Computed values

We ran rev-vdW-DF2 on the reaction Ru(PhEt)(chd)* → Ru(PhEt)* + chd* on Ru(10-15) (PhEt: ethylbenzene, chd: 1,3-cyclohexadiene) (remark: this method missed its lab check; a bond is so stretched that an adsorbate may be little more than its pieces) and found that its forward activation barrier from the adsorbed reactant is 0.53 eV.
We ran RPBE//rev-vdW-DF2 on HCOOH* → COOH* + H* on Mo(321) and found that its forward activation barrier from the adsorbed reactant is 0.45 eV and its transition-state level on the energy profile, with the gas-phase reactant as zero is -0.62 eV.
When the reaction acac* → CH3C(O)CHC(CH2)O* + H* on Si-terminated MnP-type RhSi(011) (axes b < a < c) (acac: acetylacetonate) is calculated with RPBE//rev-vdW-DF2, the forward activation barrier from the adsorbed reactant is 0.51 eV.
When SiH4(ads) → SiH3(ads) + H(ads) on TiSi2(111) (C54 phase, Si termination, Ti precoverage 17.6 nm⁻²) (in-plane cell area 1.36 nm²) is calculated with r²SCAN+rVV10//rev-vdW-DF2 (remark: the same calculation in rev-vdW-DF2 missed its lab check on clean surfaces' barriers; may include the slab's own magnetism; an adsorbed state may be short-lived; it may split as it lands; the program warned about an electronic state; the saddle is mainly another motion than the bond's breaking), the forward activation barrier from the adsorbed reactant is 0.02 eV.
We ran RPBE//rev-vdW-DF2 on the reaction Mo((CH3)3CN)2(HN(CH3)2)(N(CH3)2)(NH)* → Mo((CH3)3CN)2(N(CH3)2)(NH)* + HN(CH3)2* on Mo/N-terminated β-Mo2N(001) (remark: the top lies below the separated reactants or products) and found that its forward activation barrier from the adsorbed reactant is -0.14 eV.
We ran r²SCAN+rVV10//rev-vdW-DF2 on the reaction CH3C(CH)OH* → CH2C(CH)OH* + H* on Cu(111) (remark: the same calculation in rev-vdW-DF2 missed its lab check) and found that its forward activation barrier from the adsorbed reactant is 1.25 eV.
We ran optB88-vdW//rev-vdW-DF2 on *Ta(CO)4 → *Ta(CO)3 + *CO on the Si-terminated (10-12) facet of TaSi2 (remark: the same calculation in rev-vdW-DF2 missed its lab check; the surface itself rearranges; the barrier may be too low, as DFT didn't follow the whole path) and found that its forward activation barrier from the adsorbed reactant is 0.27 eV.
We ran RPBE//rev-vdW-DF2 on MoOBr3* → MoOBr2* + Br* on the Mo/Si-terminated (110) surface of tetragonal MoSi2 and found that its forward activation barrier from the adsorbed reactant is 0.18 eV.